{"formula": "amorphous InGaZnO4 quenched at 3 K/ps", "case": "O atom (neighbours Ga at 1.81 Å (which has 4 O), Zn at 2.01 Å (4 O), In at 2.13 Å (5 O); 2.88 Å from the defect) at an O vacancy (charge 0; the missing O was bonded to 1 In and 2 Ga; nearest metals Ga at 1.5 Å, Ga at 1.7 Å, In at 2.4 Å, In at 3.2 Å and Ga at 3.6 Å), 1 eV broadening, energies calibrated against the measured ZnO peak", "xc": "LAK with a full core hole on r²SCAN geometries", "remark": "such values missed their lab check; a learned potential made the glass", "onset of the O K-edge absorption (where the cross-section reaches 0.25 Mb) [eV]": 531.86, "centroid of the O K-edge absorption (over 528 to 548 eV) [eV]": 538.49, "peak energy of the O K-edge absorption (1st of 3 peaks) [eV]": 534.1, "peak energy of the O K-edge absorption (2nd of 3 peaks) [eV]": 537.9, "peak energy of the O K-edge absorption (3rd of 3 peaks) [eV]": 546.1}
{"formula": "amorphous mixed oxide of indium, gallium and zinc in the atomic proportions 1:1:4", "case": "O atom (of a hydroxyl; neighbours Zn at 2.16 Å (which has 5 O), In at 2.20 Å (6 O), In at 2.26 Å (6 O); H at 0.977 Å; 0.98 Å from the defect) at interstitial H (charge +1; as a hydroxyl; nearest metals Zn at 2.5 Å, Zn at 2.5 Å, In at 2.6 Å, Zn at 2.7 Å and In at 2.7 Å), 1 eV broadening, energies calibrated against the measured ZnO peak", "xc": "r²SCAN with half a core hole", "remark": "such values missed their lab check; a learned potential made the glass; includes a lasting rearrangement of the glass", "onset of the O K-edge absorption (where the cross-section reaches 0.25 Mb) [eV]": 533.17, "centroid of the O K-edge absorption (over 528 to 548 eV) [eV]": 539.91, "peak energy of the O K-edge absorption (1st of 4 peaks) [eV]": 535.7, "peak energy of the O K-edge absorption (2nd of 4 peaks) [eV]": 537.1, "peak energy of the O K-edge absorption (3rd of 4 peaks) [eV]": 539.2, "peak energy of the O K-edge absorption (4th of 4 peaks) [eV]": 541.5}
{"formula": "amorphous mixed oxide of indium, gallium and zinc in the atomic proportions 5:1:6", "case": "O atom (neighbours Zn at 1.99 Å (which has 4 O), In at 2.12 Å (5 O), In at 2.16 Å (5 O)), defect-free, melt-quenched sample 2, broadened by 1 eV, energy scale aligned to the experimental peak of ZnO", "xc": "r²SCAN with half a core hole", "remark": "such values missed their lab check; a learned potential made the glass", "onset of the O K-edge absorption (where the cross-section reaches 0.25 Mb) [eV]": 530.87, "centroid of the O K-edge absorption (over 528 to 548 eV) [eV]": 538.27, "peak energy of the O K-edge absorption (1st of 4 peaks) [eV]": 532.7, "peak energy of the O K-edge absorption (2nd of 4 peaks) [eV]": 534.8, "peak energy of the O K-edge absorption (3rd of 4 peaks) [eV]": 538.9, "peak energy of the O K-edge absorption (4th of 4 peaks) [eV]": 542.5}
{"formula": "amorphous mixed oxide of indium, gallium and zinc in the atomic proportions 10:1:1", "case": "O atom (neighbours Ga at 2.05 Å (which has 6 O), In at 2.13 Å (6 O), In at 2.15 Å (5 O), In at 2.19 Å (6 O)), defect-free, melt-quenched sample 3, broadened by 1 eV, energy scale aligned to the experimental peak of ZnO", "xc": "r²SCAN with half a core hole", "remark": "such values missed their lab check; a learned potential made the glass", "onset of the O K-edge absorption (where the cross-section reaches 0.25 Mb) [eV]": 531.83, "centroid of the O K-edge absorption (over 528 to 548 eV) [eV]": 538.72, "peak energy of the O K-edge absorption (1st of 3 peaks) [eV]": 533.6, "peak energy of the O K-edge absorption (2nd of 3 peaks) [eV]": 535.6, "peak energy of the O K-edge absorption (3rd of 3 peaks) [eV]": 540.6}
{"formula": "amorphous mixed oxide of indium, gallium and zinc in the atomic proportions 3:1:2", "case": "mean spectrum of 8 random O atoms, defect-free, melt-quenched sample 4, broadened by 1 eV, energy scale aligned to the experimental peak of ZnO", "xc": "LAK with a full core hole on r²SCAN geometries", "remark": "such values missed their lab check; a learned potential made the glass", "onset of the O K-edge absorption (where the cross-section reaches 0.25 Mb) [eV]": 531.42, "centroid of the O K-edge absorption (over 528 to 548 eV) [eV]": 538.44, "peak energy of the O K-edge absorption (1st of 2 peaks) [eV]": 534.5, "peak energy of the O K-edge absorption (2nd of 2 peaks) [eV]": 537.3}
{"formula": "amorphous mixed oxide of indium, gallium and zinc in the atomic proportions 1:3:2", "case": "O atom (of a hydroxyl; neighbours Ga at 1.91 Å (which has 4 O), Ga at 1.95 Å (4 O); H at 0.993 Å; 0.99 Å from the defect) at interstitial H (charge +1; as a hydroxyl; nearest metals Ga at 2.4 Å, Ga at 2.5 Å, Ga at 2.5 Å, Ga at 2.7 Å and In at 3.2 Å), 1 eV broadening, energies calibrated against the measured ZnO peak", "xc": "r²SCAN with a full core hole", "remark": "such values missed their lab check; a learned potential made the glass", "onset of the O K-edge absorption (where the cross-section reaches 0.25 Mb) [eV]": 534.13, "centroid of the O K-edge absorption (over 528 to 548 eV) [eV]": 539.59, "peak energy of the O K-edge absorption (1st of 2 peaks) [eV]": 536.1, "peak energy of the O K-edge absorption (2nd of 2 peaks) [eV]": 539.1}
{"formula": "amorphous mixed oxide of indium, gallium and zinc in the atomic proportions 1:3:6", "case": "O atom (neighbours Ga at 1.86 Å (which has 4 O), Ga at 1.86 Å (4 O), Zn at 2.06 Å (4 O); 2.3 Å from the defect) at an O vacancy (charge +2; the missing O was bonded to 1 In, 1 Ga and 1 Zn; nearest metals Ga at 2.3 Å, Zn at 2.4 Å, In at 2.5 Å, Ga at 2.7 Å and Zn at 3.2 Å), 1 eV broadening, energies calibrated against the measured ZnO peak", "xc": "LAK with a full core hole on r²SCAN geometries", "remark": "such values missed their lab check; a learned potential made the glass", "onset of the O K-edge absorption (where the cross-section reaches 0.25 Mb) [eV]": 531.80, "centroid of the O K-edge absorption (over 528 to 548 eV) [eV]": 538.69, "peak energy of the O K-edge absorption (1st of 2 peaks) [eV]": 534.0, "peak energy of the O K-edge absorption (2nd of 2 peaks) [eV]": 542.0}
{"formula": "amorphous In-Ga-Zn oxide (In:Ga:Zn = 1:1:2)", "case": "O atom (neighbours Zn at 1.97 Å (which has 4 O), Zn at 2.00 Å (4 O), Zn at 2.01 Å (4 O), Zn at 2.03 Å (4 O)), defect-free, quenched sample 3, 1 eV broadening, energy scale calibrated to ZnO's measured peak", "xc": "r²SCAN with a full core hole", "remark": "such values missed their lab check; a learned potential made the glass", "onset of the O K-edge absorption (where the cross-section reaches 0.25 Mb) [eV]": 532.45, "centroid of the O K-edge absorption (over 528 to 548 eV) [eV]": 538.31, "peak energy of the O K-edge absorption (1st of 2 peaks) [eV]": 535.6, "peak energy of the O K-edge absorption (2nd of 2 peaks) [eV]": 540.2}